Calculated properties

Compound; Space group; Theory; DOS(EF) [per eV per atom]
FeCo5; No. 123; r2SCAN meta-GGA; 0.61
ZrRhIn2; Cmcm; r2SCAN meta-GGA; 0.26
TaNbWMo3; No. 11; r2SCAN meta-GGA; 0.47
CaPd3; No. 221; r2SCAN meta-GGA; 0.72
La2YRh9; No. 166; r2SCAN meta-GGA; 0.99
Mg2HfRh3; No. 123; r2SCAN meta-GGA; 0.30
Ag4Se2F; No. 63; r2SCAN meta-GGA; 0.22
YPd4Sn12; No. 204; r2SCAN meta-GGA; 0.44
Sr2Ni3; No. 64; r2SCAN meta-GGA; 0.51
SrFeNiP2; I-4m2; r2SCAN meta-GGA; 0.39
La4YSc3Se8; No. 166; r2SCAN meta-GGA; 0.54
ScNiRu2B; No. 123; r2SCAN meta-GGA; 0.58
ScMgIn6; No. 123; r2SCAN meta-GGA; 0.53
La2Ir3Sn; No. 166; r2SCAN meta-GGA; 0.68
Au5Sb; Cmmm; r2SCAN meta-GGA; 0.32
ZrTaRu2; P4/mmm; r2SCAN meta-GGA; 0.75